DFT results

We ran r²SCAN on trigonal Hf-Mn-Ga compound HfMn3Ga8 [#156] and found that its calculated density is 7.693 g cm⁻³, its mean NN distance is 2.664 Å, its lattice parameter a is 5.220 Å, its unit-cell edge length c is 8.242 Å and its mean first-shell distance ⟨R⟩ for the Ga site is 2.774 Å.